{"formula": "monoclinic MnYF7", "sg": "P21/c", "xc": "r²SCAN+U", "bulk over shear modulus": 1.58, "longitudinal sound speed [km/s]": 5.40, "transverse sound speed [km/s]": 3.17, "mean sound speed [km/s]": 3.51, "Debye temperature [K]": 444, "minimum lattice thermal conductivity [W/(m K)]": 1.2}
{"formula": "Ca4Au2Bi5", "sg": "P2/m", "xc": "r²SCAN+rVV10", "absorption of a small sphere in water (400 to 700 nm) [μm²/μm³]": 30, "absorption of a small sphere in water (700 to 1350 nm) [μm²/μm³]": 3.4}
{"formula": "tetragonal In11Cu9Se20", "sg": "I-4", "xc": "r²SCAN+rVV10 shifted to the HSE06 gap", "refractive index at long wavelengths": 3.60, "electronic permittivity": 13.0, "refractive index at 589 nm": 3.31, "birefringence at long wavelengths": 0.095, "birefringence at 589 nm": 0.002, "onset of direct absorption at 1 per μm [eV]": 0.70}
{"formula": "trigonal Mn2CdBr6", "sg": "P-31m", "xc": "r²SCAN+U+rVV10 shifted to the HSE06 gap", "refractive index at 589 nm (across c)": 2.03, "refractive index at 589 nm (along c)": 1.98}
{"formula": "tetragonal Pt2NiSc", "sg": "I4/mmm", "xc": "DFT-r2SCAN", "states at the Fermi level [per eV per atom]": 0.69}
{"formula": "rhombohedral AgPd2Ge4", "sg": "R-3m", "xc": "DFT-r2SCAN", "field gradient Vzz (Pd) [×10²¹ V/m²]": -0.34, "field gradient's asymmetry (Pd)": 0.00, "quadrupole coupling size (Pd) [MHz]": 5.36, "highest NQR line (Pd) [MHz]": 1.61, "field gradient Vzz (Ag) [×10²¹ V/m²]": -8.36, "field gradient's asymmetry (Ag)": 0.00}
{"formula": "tetragonal Sn2PdRhCa", "sg": "P4/nmm", "xc": "DFT-r2SCAN", "formation energy [eV/atom]": -0.69}
{"formula": "NiTeO2", "sg": "P1", "xc": "r²SCAN+U", "net magnetic moment [μB/atom]": 0.00}
{"formula": "tetragonal Al7MgBa2", "sg": "P-4m2", "xc": "DFT-r2SCAN", "plasma frequency [eV]": 3.30, "rms Fermi velocity [×10⁵ m/s]": 6.71, "resistivity times mean free path [×10⁻¹⁶ Ω m²]": 32.1, "lowest plasma frequency [eV]": 1.45, "highest plasma frequency [eV]": 3.91, "resistivity times mean free path along best axis [×10⁻¹⁶ Ω m²]": 23.3}
{"formula": "Ti2CoGa2", "sg": "I41/amd", "xc": "DFT-r2SCAN", "permittivity at 633 nm (ε1)": 5.1, "permittivity at 633 nm (ε2)": 26}
{"formula": "cubic IrMoTi2", "sg": "Fm-3m", "xc": "DFT-r2SCAN", "permittivity at 633 nm (ε1)": 8.1, "permittivity at 633 nm (ε2)": 40}
{"formula": "C12H20AuF6N4Sb", "sg": "P-1", "xc": "r²SCAN + SOC", "valence spin splitting [meV]": 0.00, "valence spin splitting coefficient α [eV Å]": 0.00, "conduction spin splitting [meV]": 0.00, "conduction spin splitting coefficient α [eV Å]": 0.00}